Calculated properties

HSE06-D3(BJ)//r2SCAN+rVV10 gives the etch step (*O)2SiF2 + COF2(g) → (*O)SiF3 + *OCOF (COF2 breaking the Si-O back bond; once the site has reacted with 1 HF) on amorphous SiO2 with a surface F coverage of 4.1 nm⁻² (at the Si that starts bonded to F at 1.56, F at 1.57, O at 1.60 and O at 1.60 Å, whose 1.60 Å bond breaks, 1.45 nm² cell) (remark: one edge is a state of the slab's back; one patch of a glass that a learned potential made; one site of one small amorphous model; the surface is metastable, as it has a lower form) a theoretical gap of the thin slab with its surface states (before the step) of 7.67 eV, a highest occupied level of the slab (before the step, relative to vacuum) of -9.83 eV, a lowest unoccupied level of the slab (before the step, relative to vacuum) of -2.16 eV, a theoretical gap of the thin slab with its surface states (at the transition state) of 7.52 eV and a theoretical gap of the thin slab with its surface states (with the products adsorbed) of 7.41 eV.
HSE06-D3(BJ)//r2SCAN+rVV10 predicts that the etch step *La + *OH + HF(g) → *La-F + H2O(g) (HF turning OH into H2O; once the site has reacted with 1 HF) on clean La2O3(0001) (hexagonal polymorph) (1.20 nm² cell) has a theoretical gap of the thin slab with its surface states (before the step) of 5.12 eV, a highest occupied level of the slab (before the step, relative to vacuum) of -6.25 eV, a lowest unoccupied level of the slab (before the step, relative to vacuum) of -1.13 eV, a theoretical gap of the thin slab with its surface states (after the step, with any gaseous product gone) of 5.19 eV, a highest occupied level of the slab (after the step, with any gaseous product gone, relative to vacuum) of -6.39 eV and a lowest unoccupied level of the slab (after the step, with any gaseous product gone, relative to vacuum) of -1.20 eV.